formula; symmetry; method; remark; mean atomic volume [Å3/atom]
HgMnSSe; P3m1, trigonal; WC; not the ground state; 25